Calculations on the reaction Ru(tmm)(CO)3 → C7H5O3Ru* + H* (by C-H scission; Ru(tmm)(CO)3 = tricarbonyl(trimethylenemethane)ruthenium) at a full inhibitor layer of acetylacetone (enol) (bound by Hacac → C5H7O2* + ½ H2; 2.4 per nm²) on clean Pt(111) (1.67 nm² surface unit cell) with r2SCAN+rVV10 yield a Bader charge on the reacting Pt atom in the transition state of 0.08 e, a Bader charge on the reacting C atom in the transition state of -0.21 e and a Bader charge on the reacting H atom in the transition state of 0.09 e.